Task: estimate the DFT-PBEsol result for MgZn5O6 (magnesium zinc oxide) (space group P31m).
Answer: volume 11.8 Å³/atom

Q: What does DFT-PBEsol give for Sr2CuAsO6 (space group Fm-3m)?
A: The lattice constant a is 7.673 Å.